formula; case; functional; energy of mixing from Sb2Te3 and Sb2S3 as such sheets [meV/atom]
Sb8TeS11; sheet; DFT (LDA); 18.09